First-principles data

Si(100)-(2×1):Cl with one Cl per dimer atom versus amorphous HfO2 with 6.7 OH nm⁻², initial uptake of MoO2Cl2 after the inhibitor butanethiol (100 Pa; a layer with a one-molecule gap in each cell wherever it stays), p_precursor = 10 Pa | transition-state theory on r²SCAN+rVV10 (no better than guessing on published processes) (remark: this method missed its lab check on sticking probabilities; first steps on ideal surfaces, not a film's selectivity; one patch of a glass that a learned potential made; the limits are for a further step that takes 1 s or no time; this approach missed its lab check on selectivity) | lower limit of log10 of the uptake rate on Cl-terminated Si over that on HfO2 (250 °C): -14.1 | upper limit of log10 of the uptake rate on Cl-terminated Si over that on HfO2 (250 °C): -7.6